DFT results

Ca/Ta co-substituted Pca2₁ ZrO2 (Ca on 3.12% of cation sites, Ta on 6.25% of cation sites) (no applied stress, one SQS realization with cell contents Zr29Ta2CaO64) was studied in PBEsol (remark: not checked against measurements), where its lattice constant a equals 5.256 Å, its lattice constant b equals 5.047 Å and its lattice constant c equals 5.071 Å.
interstitial C at the Al3Sc(111)/Ti-terminated TiN(111) coincidence interface (one impurity atom per 0.87 nm², near-coincidence match of 1:4 surface cells, in-plane rotation 0°, misfit accommodated by straining TiN -3.4% and -3.4%) was studied in r2SCAN (remark: this method missed its lab check; an idealized interface, with no sites tried inside the TiN; the conductor would break within itself first), where its Rice-Wang change in the work of separation per solute atom (negative if embrittling) (solute on the TiN fracture surface) equals -0.20 eV and its change in the work of separation per area (solute on the TiN fracture surface) equals -0.04 J/m².